{"compound": "Zr3TaN4", "space_group": "Pm-3m", "method": "r2SCAN", "theoretical band gap E_g [eV]": 0.00}
{"compound": "Ru2Ge3", "space_group": "Pbcn", "method": "r2SCAN", "bulk elastic modulus [GPa]": 185}
{"compound": "fluorite-type cobalt disilicide", "method": "r2SCAN", "relative area of the {100} form in the equilibrium morphology [%]": 1.1}
{"compound": "Sn₂Y(101) surface", "space_group": "Cmcm", "method": "r2SCAN", "workfunction [eV]": 3.82}
{"compound": "neodymium stannate", "space_group": "P2₁/c", "method": "r2SCAN", "remark": "4f moments left out", "total magnetic moment per atom [μ_B/atom]": 0.00}
{"compound": "As₈Ga₇In(110) surface", "space_group": "F4̄3m", "method": "the study of adsorption in HSE06 (starting from r2SCAN's structures)", "remark": "on one of two sides that nearly tie", "adsorption energy E_ads of CO calculated with the HSE06 hybrid functional [eV]": -0.23}
{"compound": "Ga₂₀La₁₂O₄₇S", "space_group": "P1", "method": "HSE06", "total magnetic moment per atom [μ_B/atom]": 0.00}
{"compound": "LiPdPt₆", "space_group": "Fm3̄m", "method": "r2SCAN", "total magnetic moment per atom [μ_B/atom]": 0.00}
{"compound": "BiO₄Sc", "space_group": "P2/c", "method": "the study of doping limits (r2SCAN+rVV10, against HSE06's band edges)", "depth of the n-type pinning level below the bottom of the conduction band [eV]": 0.07, "p-type Fermi level limit above E_v [eV]": 1.60}
{"compound": "cubic LaAlO3", "space_group": "Pm-3m", "method": "HSE06", "formation energy per atom [eV/atom]": -3.44, "observed": "LaAlO3 (perovskite, R-3c): formation enthalpy -1801.6 kJ/mol (298 K)"}
{"compound": "C₃₆NNb₆Zr₃₀", "space_group": "Cm", "system": "ISPIN = 1", "method": "r2SCAN", "theoretical band gap E_g [eV]": 0.00}
{"compound": "BiGaO₄", "space_group": "Cmmm", "method": "r2SCAN", "shear modulus [GPa]": 82, "Young's modulus of elasticity [GPa]": 215}
{"compound": "Fe₂Ni₃", "space_group": "C2/m", "method": "r2SCAN", "density [g/cm^3]": 8.65, "energy relative to the most stable decomposition products [meV per atom]": 41, "atomization energy per atom [eV/atom]": 4.72, "N(E_F) [per eV per atom]": 0.66}
{"compound": "Au₂CdIn", "space_group": "Pm", "method": "r2SCAN", "theoretical band gap E_g [eV]": 0.00}
{"compound": "Cu4MnTe4", "space_group": "P-3m1", "system": "(0001) surface, slab: large", "method": "r2SCAN", "OH adsorption energy (r2SCAN) [eV]": 1.00, "OOH adsorption energy (r2SCAN) [eV]": 4.45, "r2SCAN adsorption energy difference (OH minus OOH) [eV]": -3.454}
{"compound": "Bi₂In₅Te(111) surface", "space_group": "I4/mcm", "method": "r2SCAN+rVV10", "workfunction [eV]": 4.20}